Simulation summary

r2SCAN meta-GGA run on hafnium zirconium oxide (Hf3ZrO8) (Pmm2), neutral Zr_{i} defect, 24-atom cell finished: largest shift of a host atom = 0.191 Å
r2SCAN meta-GGA run on rubidium lithium lead chloride (RbLiPbCl6) (P312), neutral Cl_{i} defect, 27-atom cell finished: largest shift of a host atom = 2.109 Å
GGA-PBEsol run on Ag2FeGeSe4 (Pmn21), neutral Ge_{i} defect, 32-atom cell finished: largest shift of a host atom = 0.345 Å
r2SCAN meta-GGA run on Ta4Rh3 intermetallic (P6/mmm), neutral O_{i} defect, 28-atom cell finished: largest shift of a host atom = 0.194 Å
r2SCAN meta-GGA run on Mg2InAl3O8 (C2/m), neutral O vacancy (next to 1 Al), 28-atom cell finished: largest shift of a host atom = 0.474 Å
GGA-PBEsol run on lithium chromium sulfide (LiCrS2) (C2/m), neutral Li_{i} defect, 32-atom cell finished: largest shift of a host atom = 0.321 Å
r2SCAN meta-GGA run on Nb5Ge (Cmmm), neutral Nb vacancy (site 1 of 3), 24-atom cell finished: largest shift of a host atom = 0.097 Å
r2SCAN meta-GGA run on nickel boride (Ni2B) (Pnma), neutral O_{i} defect, 24-atom cell finished: largest shift of a host atom = 0.421 Å
r2SCAN meta-GGA run on niobium germanide (Nb10Ge7) (P-31m), neutral V_{Nb} defect (site 1 of 3), 34-atom cell finished: largest shift of a host atom = 0.101 Å
r2SCAN meta-GGA run on Th3P4-type La3Te4, neutral He_{i} defect, 28-atom cell finished: largest shift of a host atom = 0.091 Å
GGA-PBEsol run on MnFe2Co2Ni7 (P-4m2), neutral C interstitial, 48-atom cell finished: largest shift of a host atom = 0.104 Å
r2SCAN meta-GGA run on Ta2Mo3 intermetallic (I4/mmm), neutral V_{Mo} defect (14-fold site), 25-atom cell finished: largest shift of a host atom = 0.052 Å